Computed values

- tetragonal MnZnTl2Br6 in I4: r²SCAN+U+rVV10 electron effective mass m* 0.46 m_0
- tetragonal Cu4BaO4 in P4/nbm: r²SCAN+U theoretical energy band gap 0.00 eV